Calculated properties

compound; system; theory; remark; result
amorphous SiO2 with 4.1 Si-CH3 per nm²; "surface Si atom (bonded to 4 O, and to O of the adsorbate; 3.3 Å below the adsorbate-free surface's top heavy atom) beside intact adsorbed Hf(OMe)4, coverage 0.69 per nm²"; r2SCAN+rVV10; one small patch, and a learned potential made the glass; "length of the shortest silicon–oxygen bond 1.64 angstrom; largest bonded Si–O distance 1.82 angstrom; silicon–oxygen bond distance to the adsorbate 1.80 angstrom"
amorphous HfO₂ with 6.7 OH groups/nm²; Si atom (bonded to 4 O, and to O of the surface) of intact adsorbed Si(OEt)4, adsorption density 0.84 nm⁻²; r2SCAN+rVV10; "one small patch, and a learned potential made the glass; a bond of the surface opens"; "length of the shortest silicon–oxygen bond 1.64 angstrom; largest bonded Si–O distance 1.72 angstrom; Si–O(surf) bond length 1.88 angstrom; z coordinate relative to the highest non-hydrogen atom of the slab without adsorbate -0.1 angstrom"